Computed values

Formula	Space group	Functional	Atomic volume [Å^3/atom]
Cs2CuF8	C2/m	DFT-r2SCAN	18.3
BiMo2F11	Ibam, No. 72	r²SCAN+U	14.4